Calculated properties

Crystal & Space group & Case & Theory & Remark & Result \\
\hline
tetragonal LaTa2Ir2 & I4/mmm, #139 & - & BLYP & - & density of states within about 0.4 eV of the Fermi level 0.617 states/eV per atom \\
TiPt12Sn3 & P4/mmm & neutral Pt vacancy (site 4 of 5), 32-atom cell & r²SCAN & - & density of states within about 0.4 eV of the Fermi level 0.325 states/eV per atom \\
tetragonal SrAuZnGa2 & I-4m2, #119 & neutral H interstitial defect, supercell of 25 atoms & r2SCAN+SOC & - & density of states within about 0.4 eV of the Fermi level 0.377 states/eV per atom \\
RhPtAg & P4/nmm & - & GGA-PBEsol & - & density of states within about 0.4 eV of the Fermi level 0.947 states/eV per atom \\
LaIr2Ga2 & P4/nmm & neutral Ir-on-La antisite, 30-atom cell & r²SCAN & - & density of states within about 0.4 eV of the Fermi level 0.494 states/eV per atom \\
orthorhombic PtSi & Pnma & Zr substituting for Pt, 6.25% Zr & TM & - & density of states within about 0.4 eV of the Fermi level 0.302 states/eV per atom \\
MgSc2Au4Al & R-3m & Sn substituting for Mg, 1 in 4 & r²SCAN & - & density of states within about 0.4 eV of the Fermi level 0.414 states/eV per atom \\
orthorhombic TiW5AlCu & Pmm2, #25 & - & r²SCAN & - & density of states within about 0.4 eV of the Fermi level 0.840 states/eV per atom; energy of mixing from TiW5Al2 and TiW5Cu2 in the P-4m2 structure 18.73 meV/atom \\
triclinic Y6SbP2S3 & P-1, #2 & Cl substituting for S (site 2 of 2), 1 of 9 replaced & HSE12s & - & density of states within about 0.4 eV of the Fermi level 0.290 states/eV per atom \\
Nb2WCo9 & P4/mmm & neutral W vacancy, 48-atom cell & rVV10 & doubtful: the average over energy may be far from the value at the Fermi level itself, and can even change the other way & density of states within about 0.4 eV of the Fermi level 1.183 states/eV per atom \\
tetragonal BaZn2AlGe & I4mm, #107 & - & GGA-PBEsol & - & density of states within about 0.4 eV of the Fermi level 0.322 states/eV per atom \\
beta-Mn-type Mo3Al2C & - & Sn substituting for Al, 1 of 16 replaced & SCAN+rVV10 & doubtful: the cells may differ in a second way, such as a distortion that only some of them made, so their differences needn't come from the stated change & density of states within about 0.4 eV of the Fermi level 0.611 states/eV per atom \\
orthorhombic ordered YAs0.75Sb0.25 & Cmmm, #65 & - & mBEEF & - & density of states within about 0.4 eV of the Fermi level 0.091 states/eV per atom \\
hexagonal barium disilicide (BaSi2) & P6/mmm, #191 & K substituting for Ba, 1 of 12 replaced & r2SCAN+SOC & - & density of states within about 0.4 eV of the Fermi level 0.521 states/eV per atom \\
rhombohedral BaCa3Pt6Cu2 & R3m, #160 & - & GGA-PBEsol & - & density of states within about 0.4 eV of the Fermi level 0.476 states/eV per atom; shear modulus (Hill average) 50.86 GPa; Young's modulus (Hill average) 134.2 GPa; highest zone-centre vibration of the computed cell 244.0 cm⁻¹; energy of mixing from Ca2Pt3Cu and Ba2Pt3Cu in the R-3m structure 16.48 meV/atom; Poisson's ratio (Hill average) 0.320 \\
tetragonal La2Rh4AlGe3 & P-4m2, #115 & - & r²SCAN & - & density of states within about 0.4 eV of the Fermi level 0.606 states/eV per atom \\